DFT results

Within DFT-r2SCAN, defect chalcopyrite Ga2HgSe4 [I-4] (+3% uniaxial strain along [001], other dimensions held) is found to have a directional harmonic mean hole mass ⟨1/m_h*⟩⁻¹ of 0.304 m_e, a strain energy per atom of 3.709 meV/atom and a stress along the uniaxial loading direction (positive for tension) of 1.622 GPa.
A nanosheet of SeTeW was studied in DFT-PBEsol, where its directional harmonic mean hole mass ⟨1/m_h*⟩⁻¹ equals 0.539 m_e and its average in-plane Young's modulus of the sheet equals 110.7 N/m.
C5N4 [R3c] (+3% biaxial strain in the (11-20) plane, other dimensions held) was studied in r2SCAN+D3(BJ) (remark: doubtful), where its directional harmonic mean hole mass ⟨1/m_h*⟩⁻¹ equals 2.953 m_e.
Within optB88-vdW, AuCl4K [P2_1/c] (remark: doubtful) is found to have a directional harmonic mean hole mass ⟨1/m_h*⟩⁻¹ of 3.066 m_e.
N4S3SeSr10 [P1] (-1% biaxial strain in the (010) plane) was studied in AM05, where its directional harmonic mean hole mass ⟨1/m_h*⟩⁻¹ equals 1.944 m_e.
C18H8Se4 [P21/c] was studied in revTPSS, where its directional harmonic mean hole mass ⟨1/m_h*⟩⁻¹ equals 1.276 m_e.
Within PBEsol+D3(BJ), Ca2O4Sn [Pbam] (+3% biaxial strain in the (010) plane, other dimensions held) (remark: doubtful) is found to have a directional harmonic mean hole mass ⟨1/m_h*⟩⁻¹ of 1.984 m_e.
Be2Hg2ZnTe5 [I-4m2] was studied in DFT-r2SCAN, where its directional harmonic mean hole mass ⟨1/m_h*⟩⁻¹ equals 0.210 m_e.
Cs2H6Pd [Fm-3m] was studied in DFT-PBEsol (remark: doubtful), where its directional harmonic mean hole mass ⟨1/m_h*⟩⁻¹ equals 1.780 m_e.
Within WC, KGaC2O6 [R-3] (remark: doubtful) is found to have a directional harmonic mean hole mass ⟨1/m_h*⟩⁻¹ of 4.477 m_e.
MgTiBr6 [R-3] was studied in DFT-PBEsol, where its directional harmonic mean hole mass ⟨1/m_h*⟩⁻¹ equals 0.570 m_e, its Hill shear modulus equals 18.01 GPa, its VRH-averaged elastic modulus E equals 43.70 GPa, its C11 equals 44.40 GPa and its C12 equals 9.13 GPa.
Within r2SCAN+D3(BJ), C2H6O2 [P2_12_12_1] is found to have a directional harmonic mean hole mass ⟨1/m_h*⟩⁻¹ of 5.192 m_e.
Ca3O6Sc2 [I4/mmm] (on the lattice of Ca3Al2O6) was studied in DFT-PBEsol, where its directional harmonic mean hole mass ⟨1/m_h*⟩⁻¹ equals 1.072 m_e.
HgMg2SeTe3Zn [Amm2] was studied in vdW-DF-C09, where its directional harmonic mean hole mass ⟨1/m_h*⟩⁻¹ equals 0.468 m_e.
STe2Zn3 [P3m1] was studied in GLLB-SC, where its directional harmonic mean hole mass ⟨1/m_h*⟩⁻¹ equals 0.286 m_e.
Within rVV10, C6HBr2N3O6 [C2] (at 1.5 GPa) (remark: doubtful) is found to have a directional harmonic mean hole mass ⟨1/m_h*⟩⁻¹ of 2.332 m_e.